Relaxed structures from a DFT study of SiH3CH3 adsorbed on Si-terminated NbSi2(10-12) precovered with 9.1 Cl per nm²

They can include metastable forms and reference structures, such as a clean host or a free molecule. Learned potentials proposed many of the starting structures, and made any amorphous part.

A slab (CCl14H6Nb27Si61), relaxed in rev-vdW-DF2 with the first 45 atoms held:
109
Lattice="14.3393 0 0 -4.658 10.7008 0 0 0 27.5" pbc="T T F"
Si 10.837 1.617 6
Si 6.56 2.243 6.037
Si -0.275 5.184 6
Si 9.787 5.81 6.037
Si 2.952 8.751 6
Si -1.325 9.377 6.037
Si 13.782 0.504 6.487
Si 2.67 4.071 6.487
Si 5.897 7.638 6.487
Nb 8.364 0.541 6.881
Si 4.105 1.081 6.863
Nb 11.592 4.108 6.881
Si 7.332 4.648 6.863
Nb 0.479 7.674 6.881
Si 10.559 8.215 6.863
Nb 0.284 2.986 7.313
Nb 3.511 6.553 7.313
Nb 6.738 10.12 7.313
Nb 1.702 0.082 7.744
Nb 4.929 3.648 7.744
Nb 8.156 7.215 7.744
Si 9.119 3.031 7.763
Si -1.993 6.598 7.763
Si 1.234 10.165 7.763
Si 12.238 1.901 8.138
Si 1.126 5.468 8.138
Si 4.353 9.035 8.138
Si 6.803 2.023 8.588
Si 2.526 2.649 8.626
Si 10.03 5.59 8.588
Si 5.753 6.216 8.626
Si -1.082 9.157 8.588
Si 8.981 9.783 8.626
Si 9.748 0.911 9.076
Si -1.364 4.478 9.076
Si 1.863 8.045 9.076
Nb 4.331 0.947 9.47
Si 0.071 1.487 9.451
Nb 7.558 4.514 9.47
Si 3.298 5.054 9.451
Nb 10.785 8.081 9.47
Si 6.525 8.621 9.451
Nb 10.589 3.393 9.901
Nb -0.523 6.96 9.901
Nb 2.704 10.526 9.901
Nb 12.005 0.491 10.278
Nb 0.888 4.078 10.305
Si 8.328 7.002 10.321
Nb 4.13 7.596 10.286
Si -2.778 10.592 10.343
Si 5.092 3.449 10.368
Si 8.223 2.281 10.679
Si 11.414 5.846 10.724
Si 0.314 9.422 10.697
Si 12.867 3.13 11.233
Si 5.99 5.97 11.226
Si 1.72 6.652 11.213
Si 9.197 9.552 11.198
Si 4.952 10.218 11.224
Si 2.611 2.456 11.319
Si 5.712 1.326 11.684
Si 9 4.935 11.709
Si -2.149 8.494 11.663
Nb 0.224 1.359 12.046
Nb 3.551 5.003 11.992
Si -0.781 5.455 12.021
Nb 6.766 8.521 11.973
Si 10.487 1.826 12.084
Si 2.472 9.03 12.114
Nb 3.403 0.187 12.434
Nb 9.834 7.372 12.424
Nb 6.598 3.724 12.56
Si 12.263 0.229 12.81
Nb 7.952 0.894 12.813
Nb 0.036 7.963 12.838
Si 4.435 7.989 12.834
Nb 11.24 4.402 13.004
Si 4.181 2.767 13.093
Si 7.54 6.395 13.112
Si -3.671 9.907 13.132
Si 1.262 5.008 13.194
Si 8.974 3.15 13.331
Si -2.234 6.847 13.621
Si 1.119 10.198 13.669
Si 12.588 2.286 13.883
Si 0.723 2.93 14.043
Cl 4.017 6.357 14.158
Si 6.176 9.329 14.248
Cl 3.5 1.453 14.742
Cl 6.726 2.197 14.709
Cl 9.681 8.774 14.727
Cl 6.83 5.337 14.816
Cl 1.066 6.583 14.805
Cl 4.605 10.68 14.908
Cl -1.483 8.439 15.004
Cl 9.734 3.847 15.173
Cl -1.925 5.317 15.226
Cl 1.371 9.961 15.76
Cl 12.293 1.617 15.887
Cl 0.943 2.989 16.114
H 4.178 4.12 16.076
Cl 6.636 8.628 16.135
H 6.845 3.504 17.524
Si 4.495 4.346 17.522
H 4.837 5.792 17.686
H 5.696 2.191 17.862
C 5.92 3.249 18.061
H 3.265 4.051 18.314
H 6.11 3.363 19.138

A slab (CCl14H6Nb27Si61), relaxed in rev-vdW-DF2 with the first 45 atoms held:
109
Lattice="14.3393 0 0 -4.658 10.7008 0 0 0 27.5" pbc="T T F"
Si 10.837 1.617 6
Si 6.56 2.243 6.037
Si -0.275 5.184 6
Si 9.787 5.81 6.037
Si 2.952 8.751 6
Si -1.325 9.377 6.037
Si 13.782 0.504 6.487
Si 2.67 4.071 6.487
Si 5.897 7.638 6.487
Nb 8.364 0.541 6.881
Si 4.105 1.081 6.863
Nb 11.592 4.108 6.881
Si 7.332 4.648 6.863
Nb 0.479 7.674 6.881
Si 10.559 8.215 6.863
Nb 0.284 2.986 7.313
Nb 3.511 6.553 7.313
Nb 6.738 10.12 7.313
Nb 1.702 0.082 7.744
Nb 4.929 3.648 7.744
Nb 8.156 7.215 7.744
Si 9.119 3.031 7.763
Si -1.993 6.598 7.763
Si 1.234 10.165 7.763
Si 12.238 1.901 8.138
Si 1.126 5.468 8.138
Si 4.353 9.035 8.138
Si 6.803 2.023 8.588
Si 2.526 2.649 8.626
Si 10.03 5.59 8.588
Si 5.753 6.216 8.626
Si -1.082 9.157 8.588
Si 8.981 9.783 8.626
Si 9.748 0.911 9.076
Si -1.364 4.478 9.076
Si 1.863 8.045 9.076
Nb 4.331 0.947 9.47
Si 0.071 1.487 9.451
Nb 7.558 4.514 9.47
Si 3.298 5.054 9.451
Nb 10.785 8.081 9.47
Si 6.525 8.621 9.451
Nb 10.589 3.393 9.901
Nb -0.523 6.96 9.901
Nb 2.704 10.526 9.901
Nb 12.012 0.483 10.325
Si 5.086 3.419 10.322
Nb 0.894 4.047 10.297
Nb 4.117 7.583 10.275
Si 8.323 7.002 10.373
Si -2.764 10.577 10.352
Si 8.211 2.293 10.717
Si 11.401 5.867 10.682
Si 0.322 9.433 10.701
Si 2.769 2.425 11.103
Si 5.956 5.993 11.226
Si 1.755 6.676 11.185
Si 9.219 9.531 11.235
Si 12.867 3.069 11.29
Si 4.931 10.224 11.284
Si 5.718 1.281 11.623
Si 8.906 4.902 11.669
Si -2.22 8.5 11.786
Nb 0.332 1.368 12.049
Nb 3.535 4.913 12.014
Si -0.809 5.432 12.023
Nb 6.756 8.518 12.025
Si 10.383 1.912 12.111
Si 2.501 9.02 12.152
Nb 6.603 3.728 12.449
Nb 3.407 0.237 12.515
Nb 9.762 7.257 12.586
Nb 11.161 4.515 12.812
Si 4.469 7.922 12.844
Nb 0.083 7.974 12.784
Si 12.118 0.497 12.933
Nb 7.881 0.907 12.896
Si 1.239 5.32 13.099
Si 4.318 2.661 13.154
Si -3.638 9.988 13.295
Si 7.309 6.331 13.417
Si 1.928 2.965 13.538
Si -2.131 6.776 13.566
Si 9.079 3.088 13.701
Si 1.064 10.209 13.691
H 6.531 4.877 13.856
Cl 4.08 6.228 14.178
Si -0.695 1.826 14.284
Si 6.312 9.541 14.328
H 7.193 1.326 14.728
Cl 9.801 5.625 14.65
Cl 9.552 8.783 14.692
Cl 12.655 3.679 14.825
Cl 1.091 6.629 14.842
Si 6.36 2.66 14.912
Cl -2.063 10.387 14.91
Cl 4.36 10.36 14.868
Cl 6.997 6.486 15.553
Cl -1.934 7.167 15.624
Cl 9.665 2.712 15.718
Cl 1.93 3.334 15.654
H 7.216 3.563 15.727
Cl 1.182 9.787 15.776
H 4.247 1.539 15.929
Cl -0.448 1.107 16.195
C 5.063 2.21 16.214
Cl 6.884 9.58 16.319
H 4.636 3.174 16.536
H 5.61 1.771 17.061

A slab (CCl14H6Nb27Si61), relaxed in rev-vdW-DF2 with the first 45 atoms held:
109
Lattice="14.3393 0 0 -4.658 10.7008 0 0 0 27.5" pbc="T T F"
Si 10.837 1.617 6
Si 6.56 2.243 6.037
Si -0.275 5.184 6
Si 9.787 5.81 6.037
Si 2.952 8.751 6
Si -1.325 9.377 6.037
Si 13.782 0.504 6.487
Si 2.67 4.071 6.487
Si 5.897 7.638 6.487
Nb 8.364 0.541 6.881
Si 4.105 1.081 6.863
Nb 11.592 4.108 6.881
Si 7.332 4.648 6.863
Nb 0.479 7.674 6.881
Si 10.559 8.215 6.863
Nb 0.284 2.986 7.313
Nb 3.511 6.553 7.313
Nb 6.738 10.12 7.313
Nb 1.702 0.082 7.744
Nb 4.929 3.648 7.744
Nb 8.156 7.215 7.744
Si 9.119 3.031 7.763
Si -1.993 6.598 7.763
Si 1.234 10.165 7.763
Si 12.238 1.901 8.138
Si 1.126 5.468 8.138
Si 4.353 9.035 8.138
Si 6.803 2.023 8.588
Si 2.526 2.649 8.626
Si 10.03 5.59 8.588
Si 5.753 6.216 8.626
Si -1.082 9.157 8.588
Si 8.981 9.783 8.626
Si 9.748 0.911 9.076
Si -1.364 4.478 9.076
Si 1.863 8.045 9.076
Nb 4.331 0.947 9.47
Si 0.071 1.487 9.451
Nb 7.558 4.514 9.47
Si 3.298 5.054 9.451
Nb 10.785 8.081 9.47
Si 6.525 8.621 9.451
Nb 10.589 3.393 9.901
Nb -0.523 6.96 9.901
Nb 2.704 10.526 9.901
Nb 12.004 0.493 10.279
Nb 0.892 4.073 10.311
Si 8.322 6.999 10.314
Nb 4.131 7.599 10.288
Si 5.086 3.437 10.371
Si -2.758 10.621 10.378
Si 8.217 2.282 10.676
Si 11.413 5.844 10.712
Si 0.321 9.425 10.704
Si 12.863 3.114 11.242
Si 5.984 5.967 11.222
Si 1.725 6.656 11.21
Si 9.182 9.55 11.178
Si 4.952 10.218 11.219
Si 2.63 2.421 11.323
Si -2.159 8.511 11.598
Si 5.691 1.301 11.699
Si 9.003 4.934 11.71
Nb 3.546 5.002 11.99
Si -0.755 5.419 12.002
Nb 6.766 8.522 11.974
Nb 0.232 1.355 12.065
Si 10.485 1.828 12.077
Si 2.478 9.025 12.115
Nb 9.826 7.368 12.401
Nb 3.406 0.098 12.641
Nb 6.594 3.716 12.566
Si 12.27 0.253 12.814
Nb 7.963 0.899 12.808
Nb 0.022 7.979 12.816
Si 4.44 7.999 12.84
Nb 11.251 4.399 13.009
Si 4.193 2.789 13.102
Si 7.53 6.392 13.104
Si -3.74 9.877 13.135
Si 1.265 5.04 13.209
Si 8.971 3.156 13.335
Si -2.213 6.808 13.459
Si 1.19 10.204 13.695
Si 12.592 2.308 13.931
Si 0.659 2.985 14.072
Cl 3.994 6.368 14.162
Si 6.187 9.336 14.248
Cl 6.736 2.194 14.72
Cl -1.423 9.081 14.718
Cl 3.472 1.623 14.794
Cl 6.832 5.336 14.811
Cl 0.99 6.635 14.816
Cl 9.702 8.697 14.75
Cl 9.299 0.01 14.9
Cl 9.759 3.829 15.175
Cl -2.08 5.646 15.294
Cl 1.503 9.917 15.767
Cl 12.302 1.553 15.91
Cl 0.88 3.079 16.15
H 4.216 4.181 16.102
Cl 6.618 8.61 16.136
H 3.751 6.997 17.239
Si 4.266 4.575 17.544
H 2.268 6.059 17.531
C 3.321 6.171 17.825
H 5.706 4.734 17.913
H 3.691 3.453 18.343
H 3.351 6.457 18.886

A slab (CCl14H6Nb27Si61), relaxed in rev-vdW-DF2 with the first 45 atoms held:
109
Lattice="14.3393 0 0 -4.658 10.7008 0 0 0 27.5" pbc="T T F"
Si 10.837 1.617 6
Si 6.56 2.243 6.037
Si -0.275 5.184 6
Si 9.787 5.81 6.037
Si 2.952 8.751 6
Si -1.325 9.377 6.037
Si 13.782 0.504 6.487
Si 2.67 4.071 6.487
Si 5.897 7.638 6.487
Nb 8.364 0.541 6.881
Si 4.105 1.081 6.863
Nb 11.592 4.108 6.881
Si 7.332 4.648 6.863
Nb 0.479 7.674 6.881
Si 10.559 8.215 6.863
Nb 0.284 2.986 7.313
Nb 3.511 6.553 7.313
Nb 6.738 10.12 7.313
Nb 1.702 0.082 7.744
Nb 4.929 3.648 7.744
Nb 8.156 7.215 7.744
Si 9.119 3.031 7.763
Si -1.993 6.598 7.763
Si 1.234 10.165 7.763
Si 12.238 1.901 8.138
Si 1.126 5.468 8.138
Si 4.353 9.035 8.138
Si 6.803 2.023 8.588
Si 2.526 2.649 8.626
Si 10.03 5.59 8.588
Si 5.753 6.216 8.626
Si -1.082 9.157 8.588
Si 8.981 9.783 8.626
Si 9.748 0.911 9.076
Si -1.364 4.478 9.076
Si 1.863 8.045 9.076
Nb 4.331 0.947 9.47
Si 0.071 1.487 9.451
Nb 7.558 4.514 9.47
Si 3.298 5.054 9.451
Nb 10.785 8.081 9.47
Si 6.525 8.621 9.451
Nb 10.589 3.393 9.901
Nb -0.523 6.96 9.901
Nb 2.704 10.526 9.901
Nb 12.02 0.502 10.304
Si 8.326 7.023 10.318
Nb 4.128 7.596 10.299
Si 5.09 3.437 10.368
Nb 0.895 4.054 10.355
Si -2.798 10.613 10.361
Si 8.206 2.285 10.676
Si 11.43 5.836 10.711
Si 0.319 9.447 10.686
Si 2.743 2.433 11.226
Si 12.836 3.091 11.244
Si 1.741 6.639 11.238
Si 9.216 9.584 11.245
Si 4.968 10.232 11.217
Si 5.989 5.972 11.252
Si -2.154 8.483 11.598
Si 5.671 1.347 11.701
Si 8.93 4.966 11.75
Nb 0.277 1.37 11.986
Nb 3.566 4.921 11.966
Si -0.752 5.457 12.046
Nb 6.764 8.514 12.008
Si 10.468 1.81 12.079
Si 2.418 9.073 12.11
Nb 9.838 7.349 12.403
Nb 3.371 0.179 12.549
Nb 6.54 3.704 12.573
Nb 7.957 0.901 12.808
Nb 0.058 8.008 12.81
Si 4.393 8.152 12.848
Si 12.289 0.243 12.869
Si 1.297 4.362 12.996
Nb 11.273 4.447 12.984
Si 8.96 3.173 13.309
Si 7.534 6.472 13.268
Si -3.698 9.912 13.309
Si 4.032 2.771 13.422
Si -2.197 6.931 13.569
Si 1.125 10.259 13.722
Si 12.401 2.29 13.912
H 3.263 1.323 13.993
Cl 3.748 6.422 14.185
Cl 0.739 2.635 14.259
Si 1.239 6.31 14.284
Si 6.179 9.374 14.283
Cl 6.692 2.139 14.689
Cl 6.539 5.252 14.737
H -2.585 8.148 14.691
H -0.158 8.158 14.66
Si -1.392 9.318 14.652
Cl 9.338 0.123 14.913
Cl 9.158 7.075 14.874
Cl 9.7 3.871 15.155
Cl -1.93 5.468 15.223
Cl 9.824 10.161 15.274
Cl 3.78 3.239 15.523
Cl 1.653 9.907 15.763
Cl 12.377 1.956 15.993
Cl 6.578 8.721 16.196
Cl 1.305 6.045 16.354
C -1.402 9.605 16.516
H -0.993 10.601 16.738
H -2.437 9.552 16.874
H -0.791 8.846 17.023

A slab (CCl14H6Nb27Si61), relaxed in rev-vdW-DF2 with the first 45 atoms held:
109
Lattice="14.3393 0 0 -4.658 10.7008 0 0 0 27.5" pbc="T T F"
Si 10.837 1.617 6
Si 6.56 2.243 6.037
Si -0.275 5.184 6
Si 9.787 5.81 6.037
Si 2.952 8.751 6
Si -1.325 9.377 6.037
Si 13.782 0.504 6.487
Si 2.67 4.071 6.487
Si 5.897 7.638 6.487
Nb 8.364 0.541 6.881
Si 4.105 1.081 6.863
Nb 11.592 4.108 6.881
Si 7.332 4.648 6.863
Nb 0.479 7.674 6.881
Si 10.559 8.215 6.863
Nb 0.284 2.986 7.313
Nb 3.511 6.553 7.313
Nb 6.738 10.12 7.313
Nb 1.702 0.082 7.744
Nb 4.929 3.648 7.744
Nb 8.156 7.215 7.744
Si 9.119 3.031 7.763
Si -1.993 6.598 7.763
Si 1.234 10.165 7.763
Si 12.238 1.901 8.138
Si 1.126 5.468 8.138
Si 4.353 9.035 8.138
Si 6.803 2.023 8.588
Si 2.526 2.649 8.626
Si 10.03 5.59 8.588
Si 5.754 6.216 8.626
Si -1.082 9.157 8.588
Si 8.981 9.783 8.626
Si 9.748 0.911 9.076
Si -1.364 4.478 9.076
Si 1.863 8.045 9.076
Nb 4.331 0.947 9.47
Si 0.071 1.487 9.451
Nb 7.558 4.514 9.47
Si 3.298 5.054 9.451
Nb 10.785 8.081 9.47
Si 6.526 8.621 9.451
Nb 10.59 3.393 9.901
Nb -0.523 6.96 9.901
Nb 2.704 10.526 9.901
Nb 12.005 0.491 10.278
Nb 0.888 4.078 10.305
Si 8.328 7.002 10.321
Nb 4.13 7.596 10.287
Si -2.778 10.592 10.343
Si 5.093 3.449 10.369
Si 8.223 2.281 10.68
Si 11.413 5.846 10.723
Si 0.314 9.422 10.696
Si 12.867 3.13 11.233
Si 5.99 5.97 11.226
Si 1.721 6.652 11.212
Si 9.196 9.552 11.198
Si 4.952 10.219 11.224
Si 2.613 2.455 11.319
Si 5.711 1.327 11.686
Si 8.999 4.935 11.711
Si -2.15 8.494 11.662
Nb 0.226 1.359 12.047
Nb 3.551 5.002 11.991
Si -0.782 5.455 12.02
Nb 6.766 8.521 11.973
Si 10.486 1.828 12.084
Si 2.471 9.03 12.112
Nb 3.403 0.185 12.434
Nb 9.834 7.372 12.423
Nb 6.597 3.724 12.564
Si 12.263 0.232 12.811
Nb 7.952 0.895 12.815
Nb 0.035 7.963 12.836
Si 4.435 7.995 12.834
Nb 11.241 4.402 13.005
Si 4.18 2.766 13.096
Si 7.54 6.395 13.113
Si -3.672 9.906 13.132
Si 1.262 5.007 13.189
Si 8.973 3.15 13.334
Si -2.235 6.848 13.62
Si 1.12 10.197 13.669
Si 12.592 2.288 13.885
Si 0.724 2.933 14.045
Cl 4.018 6.356 14.153
Si 6.174 9.329 14.247
Cl 3.498 1.447 14.739
Cl 6.726 2.199 14.718
Cl 9.678 8.774 14.727
Cl 6.834 5.338 14.816
Cl 1.066 6.587 14.8
Cl 4.608 10.683 14.91
Cl -1.484 8.442 15.002
Cl 9.738 3.849 15.172
Cl -1.924 5.321 15.228
Cl 1.377 9.95 15.757
Cl 12.302 1.617 15.889
H 4.232 4.084 16.011
Cl 0.952 3.002 16.119
Cl 6.627 8.621 16.137
H 3.857 6.863 17.267
Si 4.305 4.418 17.468
H 2.347 5.955 17.525
H 5.752 4.527 17.829
C 3.404 6.026 17.82
H 3.71 3.279 18.228
H 3.445 6.267 18.892

A slab (CCl14H6Nb27Si61), relaxed in rev-vdW-DF2 with the first 45 atoms held:
109
Lattice="14.3393 0 0 -4.658 10.7008 0 0 0 25" pbc="T T F"
Si 10.837 1.617 6
Si 6.56 2.243 6.037
Si -0.275 5.184 6
Si 9.787 5.81 6.037
Si 2.952 8.751 6
Si -1.325 9.377 6.037
Si 13.782 0.504 6.487
Si 2.67 4.071 6.487
Si 5.897 7.638 6.487
Nb 8.364 0.541 6.881
Si 4.105 1.081 6.863
Nb 11.592 4.108 6.881
Si 7.332 4.648 6.863
Nb 0.479 7.674 6.881
Si 10.559 8.215 6.863
Nb 0.284 2.986 7.313
Nb 3.511 6.553 7.313
Nb 6.738 10.12 7.313
Nb 1.702 0.082 7.744
Nb 4.929 3.648 7.744
Nb 8.156 7.215 7.744
Si 9.119 3.031 7.763
Si -1.993 6.598 7.763
Si 1.234 10.165 7.763
Si 12.238 1.901 8.138
Si 1.126 5.468 8.138
Si 4.353 9.035 8.138
Si 6.803 2.023 8.588
Si 2.526 2.649 8.626
Si 10.03 5.59 8.588
Si 5.753 6.216 8.626
Si -1.082 9.157 8.588
Si 8.981 9.783 8.626
Si 9.748 0.911 9.076
Si -1.364 4.478 9.076
Si 1.863 8.045 9.076
Nb 4.331 0.947 9.47
Si 0.071 1.487 9.451
Nb 7.558 4.514 9.47
Si 3.298 5.054 9.451
Nb 10.785 8.081 9.47
Si 6.525 8.621 9.451
Nb 10.589 3.393 9.901
Nb -0.523 6.96 9.901
Nb 2.704 10.526 9.901
Nb 12.016 0.483 10.319
Nb 0.897 4.049 10.299
Nb 4.125 7.581 10.277
Si -2.77 10.579 10.349
Si 5.103 3.411 10.351
Si 8.324 7.007 10.364
Si 8.209 2.305 10.701
Si 11.401 5.863 10.678
Si 0.309 9.438 10.691
Si 2.753 2.408 11.132
Si 1.748 6.663 11.184
Si 9.226 9.539 11.224
Si 4.948 10.238 11.235
Si 12.865 3.073 11.291
Si 5.929 5.931 11.273
Si 5.723 1.283 11.665
Si 8.895 4.877 11.689
Si -2.216 8.494 11.776
Nb 3.522 4.908 12.019
Si -0.817 5.425 12.019
Nb 6.759 8.541 11.989
Nb 0.305 1.368 12.051
Si 10.393 1.929 12.121
Si 2.472 9.007 12.12
Nb 3.403 0.197 12.504
Nb 6.593 3.671 12.522
Nb 9.784 7.275 12.559
Nb 7.932 0.845 12.794
Nb 11.147 4.512 12.808
Nb 0.089 7.983 12.784
Si 4.457 7.988 12.824
Si 12.085 0.476 12.934
Si 4.176 2.64 13.138
Si 1.208 5.336 13.126
Si 7.383 6.337 13.225
Si -3.64 10.002 13.293
Si 1.791 3.032 13.568
Si -2.135 6.778 13.551
Si 9 3.077 13.662
Si 1.073 10.251 13.672
Cl 4.03 6.292 14.141
Si -0.753 1.787 14.294
Si 6.229 9.498 14.274
Cl 9.847 5.691 14.636
Cl 9.538 8.798 14.674
H 6.144 3.235 14.796
Cl 12.571 3.627 14.847
Cl 1.087 6.694 14.852
Cl -2.083 10.425 14.914
Cl 4.357 10.484 14.882
Cl 6.879 6.034 15.26
Cl -1.911 7.218 15.595
Cl 9.483 2.843 15.718
Cl 1.747 3.333 15.692
Cl 1.129 9.919 15.775
Cl 13.736 1.011 16.202
H 7.079 1.54 16.216
Si 6.274 2.777 16.283
Cl 6.758 9.178 16.251
H 4 1.738 16.485
H 6.984 3.857 17.011
C 4.612 2.45 17.053
H 4.039 3.373 17.201
H 4.809 2.005 18.043

A slab (Cl14Nb27Si60), relaxed in rev-vdW-DF2 with the first 45 atoms held:
101
Lattice="14.3393 0 0 -4.658 10.7008 0 0 0 27.5" pbc="T T F"
Si 10.837 1.617 6
Si 6.56 2.243 6.037
Si -0.275 5.184 6
Si 9.787 5.81 6.037
Si 2.952 8.751 6
Si -1.325 9.377 6.037
Si 13.782 0.504 6.487
Si 2.67 4.071 6.487
Si 5.897 7.638 6.487
Nb 8.364 0.541 6.881
Si 4.105 1.081 6.863
Nb 11.592 4.108 6.881
Si 7.332 4.648 6.863
Nb 0.479 7.674 6.881
Si 10.559 8.215 6.863
Nb 0.284 2.986 7.313
Nb 3.511 6.553 7.313
Nb 6.738 10.12 7.313
Nb 1.702 0.082 7.744
Nb 4.929 3.648 7.744
Nb 8.156 7.215 7.744
Si 9.119 3.031 7.763
Si -1.993 6.598 7.763
Si 1.234 10.165 7.763
Si 12.238 1.901 8.138
Si 1.126 5.468 8.138
Si 4.353 9.035 8.138
Si 6.803 2.023 8.588
Si 2.526 2.649 8.626
Si 10.03 5.59 8.588
Si 5.753 6.216 8.626
Si -1.082 9.157 8.588
Si 8.981 9.783 8.626
Si 9.748 0.911 9.076
Si -1.364 4.478 9.076
Si 1.863 8.045 9.076
Nb 4.331 0.947 9.47
Si 0.071 1.487 9.451
Nb 7.558 4.514 9.47
Si 3.298 5.054 9.451
Nb 10.785 8.081 9.47
Si 6.525 8.621 9.451
Nb 10.589 3.393 9.901
Nb -0.523 6.96 9.901
Nb 2.704 10.526 9.901
Nb 12.004 0.492 10.279
Nb 0.892 4.074 10.31
Si 8.321 6.999 10.315
Nb 4.131 7.597 10.29
Si 5.087 3.438 10.37
Si -2.758 10.622 10.379
Si 8.219 2.282 10.674
Si 11.413 5.844 10.712
Si 0.321 9.425 10.705
Si 12.863 3.114 11.241
Si 5.985 5.967 11.223
Si 1.724 6.656 11.21
Si 9.182 9.55 11.178
Si 4.952 10.215 11.219
Si 2.628 2.422 11.322
Si -2.158 8.514 11.599
Si 5.694 1.299 11.696
Si 9.004 4.935 11.71
Nb 3.546 5.003 11.99
Si -0.755 5.419 12.001
Nb 6.765 8.52 11.975
Nb 0.231 1.355 12.065
Si 10.486 1.827 12.076
Si 2.48 9.025 12.118
Nb 9.826 7.368 12.401
Nb 3.407 0.103 12.644
Nb 6.597 3.716 12.562
Si 12.271 0.252 12.813
Nb 7.966 0.899 12.806
Nb 0.021 7.98 12.818
Si 4.441 7.99 12.844
Nb 11.253 4.399 13.009
Si 4.198 2.787 13.092
Si 7.53 6.39 13.107
Si -3.737 9.878 13.135
Si 1.263 5.047 13.209
Si 8.973 3.156 13.333
Si -2.213 6.807 13.457
Si 1.191 10.207 13.693
Si 12.593 2.307 13.929
Si 0.661 2.988 14.066
Cl 3.991 6.361 14.173
Si 6.193 9.343 14.247
Cl 6.743 2.195 14.716
Cl 9.709 8.697 14.749
Cl -1.421 9.096 14.717
Cl 3.489 1.651 14.806
Cl 6.829 5.333 14.818
Cl 0.987 6.634 14.819
Cl 9.299 0.01 14.897
Cl 9.76 3.827 15.173
Cl -2.083 5.647 15.292
Cl 1.504 9.924 15.763
Cl 12.304 1.558 15.909
Cl 0.881 3.079 16.14
Cl 6.642 8.634 16.134
